Calculated properties

1. Na₃GdO₃ (P3̄1m, No. 162): r²SCAN largest atomic moment 6.88 μB, magnetisation 0.00 T, lead of parallel spins over the best other order -3 meV per magnetic atom
2. RaBaSiSeS₃ (Pnma, No. 62): r2SCAN+rVV10 net moment 0.0 μB/atom
3. TiMnBe (Imma), double counting: fixed, kelvin: 600: PBEsol+DMFT at 600 K with a fixed double counting, paramagnetic paramagnet's gap by DMFT 0.0 eV, mass enhancement by DMFT 1.4, electronic heat capacity coefficient γ by DMFT, per formula unit 9.5 mJ/(mol K²), paramagnet's largest lasting local moment along one axis by DMFT 0.4 μB, largest instantaneous local moment along one axis by DMFT 2.08 μB
4. BiP₆F₃ (P1̄, No. 2): r2SCAN+rVV10 energy of formation -1.0 eV/atom
5. Th₂UO₆ (Immm, No. 71): r²SCAN theoretical band gap 0.8 eV
6. SrFe₂O₄ (Cmcm, No. 63): r2SCAN+U largest atomic moment 3.89 μB, magnetisation 0.00 T, lead of parallel spins over the best other order -94 meV per magnetic atom
7. Tl₂ZnSnSe₄ (I4̄, No. 82): HSEsol volume 29 Å³/atom
8. MnOs₂O₆ (R3, No. 146): r2SCAN+U net moment 0.6 μB/atom
9. MgCo₂Ni₂Ga₃ (P4/nmm, No. 129): r²SCAN energy of formation -0.2 eV/atom
10. Mg₂MoB₅ (Amm2, No. 38), nonmagnetic calculation: r²SCAN density 4.08 g/cm³, cohesive energy 5.03 eV/atom, states at Fermi level 0.25 per eV per atom
11. AuIn3Sb2Te2 (P-4m2): r2SCAN+rVV10 density 6.39 g/cm³, energy above competing phases 71 meV/atom, cohesive energy 3.01 eV/atom, states at Fermi level 0.00 per eV per atom
12. TlCrO₂ (R3̄m, No. 166): GGA-PBEsol theoretical band gap 0.0 eV
13. Mo₂MnB₄ (Immm, No. 71): r²SCAN density 7.31 g/cm³, energy above competing phases 98 meV/atom, cohesive energy 5.99 eV/atom, states at Fermi level 0.36 per eV per atom
14. Ni2AlSi3 (R3m): r²SCAN energy of formation -0.5 eV/atom
15. Eu2SbAs (R-3m): r²SCAN theoretical band gap 0.0 eV
16. Rb3SrLa3Se7 (R3m): r2SCAN+rVV10 energy of formation -2.1 eV/atom